organosilicate glass (SiCOH) with CH3/Si = 1/3 (Si30C10O55H30 model), reaction Si-CH3 + HBr → Si-Br + CH4 of one molecule with one Si-CH3 bond, at a typical Si–C linkage of 1.83 Å, target Si bonded to 3 O and 1 C, leaving C to 3 H and 1 Si, with Si–C–X angles of 110°, 111° and 111°; transition-state theory on r2SCAN+rVV10 (remark: not checked against measurements; the glass is a bond-switching model; no tunnelling or back reaction); decadic logarithm of the kinetic prefactor in s⁻¹ with the zero-point vibrational term at 25 °C 12.7; common logarithm of the rate constant in s⁻¹ at T = 400 °C, given a molecule neighboring the bond -1.5; log10(r/s⁻¹) for the per-bond rate r at 400 °C and an equilibrium gas pressure of 1 bar -8.2; decadic logarithm of the kinetic prefactor in s⁻¹ with the zero-point vibrational term at 400 °C 12.7; common logarithm of the rate constant in s⁻¹ at T = 900 °C, given a molecule neighboring the bond 4.5; log10(r/s⁻¹) for the per-bond rate r at 900 °C and an equilibrium gas pressure of 1 bar -2.3
Si36O75H6 model of amorphous SiO2 with a 1:6 OH-to-Si ratio, reaction Si-OH + H2S → Si-SH + H2O of one molecule with one Si-OH bond, one representative site: d(Si–O) = 1.61 Å, ∠Si–O–H = 120°, attacked Si neighbors 4 O, leaving O neighbors 1 H + 1 Si; transition-state theory on r2SCAN+rVV10 (remark: not checked against measurements; the glass is a bond-switching model; no tunnelling or back reaction); decadic logarithm of the kinetic prefactor in s⁻¹ with the zero-point vibrational term at 25 °C 13.3; common logarithm of the rate constant in s⁻¹ at T = 400 °C, given a molecule neighboring the bond -2.4; log10(r/s⁻¹) for the per-bond rate r at 400 °C and an equilibrium gas pressure of 1 bar -6.8; decadic logarithm of the kinetic prefactor in s⁻¹ with the zero-point vibrational term at 400 °C 12.8; common logarithm of the rate constant in s⁻¹ at T = 900 °C, given a molecule neighboring the bond 4.0; log10(r/s⁻¹) for the per-bond rate r at 900 °C and an equilibrium gas pressure of 1 bar -1.6
amorphous GeSe2 network, reaction Ge-Se + NH3 → Ge-NH2 + H-Se of one molecule with one Ge-Se bond, for one representative 2.35 Å Ge–Se bond, attacked Ge coordinated by 4 Se, leaving Se by 2 Ge, Ge–Se–Ge angle 107°; transition-state theory on r2SCAN+rVV10 (remark: not checked against measurements; a learned potential made the glass; the highest of 2 saddles; no tunnelling or back reaction); decadic logarithm of the kinetic prefactor in s⁻¹ with the zero-point vibrational term at 900 °C 12.9
amorphous SiO2 of low density, reaction Si-O + NH3 → Si-NH2 + H-O of one molecule with one Si-O bond, at one 1.63 Å bond picked for a low transition state, with the attacked Si bonded to 4 O, and the leaving O to 2 Si at an angle of 125° to the bond; transition-state theory on r2SCAN+rVV10 (remark: not checked against measurements; the glass is a bond-switching model; no tunnelling or back reaction); decadic logarithm of the kinetic prefactor in s⁻¹ with the zero-point vibrational term at 900 °C 13.4